Computed values

[r2SCAN meta-GGA] Co solute atom at the [001] symmetric tilt Σ5 (310) grain boundary in face-centred cubic Ir, one solute atom per 0.94 nm² (remark: this method missed its lab check): E_seg,min (from a bulk Ir substitutional site, negative if bound) = -0.04 eV